DFT results

Zr2Ni6Al in P-3m1 / r2SCAN meta-GGA / permittivity at 633 nm (ε1) -3.8 / permittivity at 633 nm (ε2) 25
PdBe12 in I4/mmm / r2SCAN meta-GGA / permittivity at 633 nm (ε1) 4.7 / permittivity at 633 nm (ε2) 18